{"formula": "SrMgAl4", "sg": "P6/mmm, hexagonal", "case": "(10-10) facet, 8.0 Å thick layer", "xc": "DFT-r2SCAN", "workfunction [eV]": 4.43}
{"formula": "LuB12", "sg": "Fm-3m", "case": "(001) surface, 3.7 Å film", "xc": "r2SCAN+rVV10", "workfunction [eV]": 6.02, "expt.": "LuB12 (phase not stated): work function 4.3 eV (compact sample, effective value at 1900 K, thermionic emission)"}
{"formula": "CaMn4Ge6", "sg": "I-42m, tetragonal", "case": "(001) facet, 4.4 Å thick layer", "xc": "DFT-PBEsol", "workfunction [eV]": 4.44}
{"formula": "SrLa2P", "sg": "R3m, rhombohedral", "case": "(11-20) facet, 8.1 Å thick layer", "xc": "DFT-PBEsol", "workfunction [eV]": 2.65}
{"formula": "TaNbCrRu", "sg": "P4mm, tetragonal", "case": "(110) facet, 10.9 Å thick layer", "xc": "DFT-HSE06", "remark": "doubtful: the cells may be in different spin or electronic states, so their differences needn't come from the stated change", "workfunction [eV]": 4.59}
{"formula": "Au5Ag6Cu", "sg": "Immm, orthorhombic", "case": "(001) facet, 12.0 Å thick layer", "xc": "DFT-PBEsol", "workfunction [eV]": 4.70}
{"formula": "CuSnBiTe3", "sg": "P21/m, monoclinic", "case": "(100) facet, 9.0 Å thick layer", "xc": "DFT-r2SCAN", "remark": "doubtful", "workfunction [eV]": 4.28}
{"formula": "VAl12", "sg": "Im-3, cubic", "case": "(001) facet, 7.5 Å thick layer", "xc": "DFT (LDA)", "workfunction [eV]": 4.21}
{"formula": "Pt3CuAl6", "sg": "P3m1, trigonal", "case": "(11-20) facet, 4.2 Å thick layer", "xc": "DFT-r2SCAN", "workfunction [eV]": 4.72}
{"formula": "RbIrTe2", "sg": "R-3m, rhombohedral", "case": "(11-20) facet, 6.2 Å thick layer", "xc": "SCAN", "workfunction [eV]": 3.33}
{"formula": "Pd5SnTe2", "case": "sheet", "xc": "DFT-r2SCAN", "workfunction [eV]": 4.51}
{"formula": "Ti2Te", "sg": "I4/mmm, tetragonal", "case": "(001) facet, 13.1 Å thick layer", "xc": "DFT-HSE06", "workfunction [eV]": 4.12}
{"formula": "Ni8Sn2Sb", "sg": "Immm, orthorhombic", "case": "(001) facet, 10.9 Å thick layer", "xc": "DFT-r2SCAN", "workfunction [eV]": 4.55}
{"formula": "La2Pd6Al", "sg": "R-3m, rhombohedral", "case": "(0001) facet, 11.6 Å thick layer", "xc": "DFT-HSE06", "workfunction [eV]": 4.10}
{"formula": "Np2Pd2In", "sg": "P4/mbm, tetragonal", "case": "(100) facet, 7.5 Å thick layer", "xc": "DFT (LDA)", "remark": "not the ground state", "workfunction [eV]": 3.49}
{"formula": "Mg2PdSn2", "sg": "I41/amd", "case": "(001) surface, 9.8 Å film", "xc": "r2SCAN+rVV10", "workfunction [eV]": 4.05}
{"formula": "La2Au4Ag3", "case": "(001) film, roughly 7 angstroms thick, using the ordered phase's crystallographic axes, outermost gold atoms replaced by platinum", "xc": "DFT (LDA)", "workfunction [eV]": 4.24}
{"formula": "YIr2O6", "case": "(11-20) film, roughly 10 angstroms thick, using the ordered phase's crystallographic axes, outermost oxygen atoms replaced by sulfur", "xc": "MS-B86bl", "workfunction [eV]": 5.44}
{"formula": "La2Au2Ga", "sg": "P4/mbm, tetragonal", "case": "(100) facet, 11.8 Å thick layer", "xc": "TASK", "workfunction [eV]": 2.19}
{"formula": "Sc2SnN", "sg": "R-3m, rhombohedral", "case": "(11-20) facet, 8.2 Å thick layer", "xc": "DFT-PBEsol", "workfunction [eV]": 3.39}
{"formula": "Fe8N", "case": "(101) film, approximately 8 Å thick, with Co on the outermost Fe sites", "xc": "optPBE-vdW", "workfunction [eV]": 5.18}
{"formula": "Hf2TaNbGe2", "sg": "Immm, orthorhombic", "case": "(001) facet, 14.7 Å thick layer", "xc": "DFT-PBEsol", "workfunction [eV]": 3.31}
{"formula": "Mn4Co3Ni", "sg": "I4/mmm, tetragonal", "case": "(100) facet, 6.0 Å thick layer", "xc": "DFT-HSE06", "workfunction [eV]": 4.05}
{"formula": "TiNb4C4", "sg": "I4/m, tetragonal", "case": "(001) facet, 8.9 Å thick layer", "xc": "vdW-DF3-opt1", "workfunction [eV]": 4.05}
{"formula": "WGe2", "sg": "I4/mmm, tetragonal", "case": "(101) facet, 12.3 Å thick layer", "xc": "HSEsol", "workfunction [eV]": 4.99}
{"formula": "HfCrRuAl", "sg": "F-43m, cubic", "case": "(110) facet, 19.8 Å thick layer", "xc": "DFT-HSE06", "remark": "doubtful", "workfunction [eV]": 4.26}
{"formula": "HfTi2Si2", "sg": "P4/mbm", "case": "(101) surface, 6.0 Å film", "xc": "DFT-r2SCAN", "workfunction [eV]": 3.57}
{"formula": "Pd5NiGeSi2", "sg": "Amm2", "case": "(010) surface, 11.3 Å film", "xc": "DFT-PBEsol", "workfunction [eV]": 4.82}
{"formula": "ZrSeTe", "sg": "P63mc, hexagonal", "case": "sheet, 5 ML", "xc": "rVV10", "workfunction [eV]": 5.03}
{"formula": "Sc5Bi4Se", "sg": "I4/mmm, tetragonal", "case": "(100) facet, 8.3 Å thick layer", "xc": "r2SCAN+SOC", "workfunction [eV]": 3.78}
{"formula": "PtNi2", "case": "(010) film, approximately 11 Å thick, with Fe on the outermost Ni sites", "xc": "HISS", "workfunction [eV]": 4.47}
{"formula": "LaY4Al2", "sg": "R-3m, rhombohedral", "case": "(10-11) facet, 4.5 Å thick layer", "xc": "DFT-PBEsol", "workfunction [eV]": 3.19}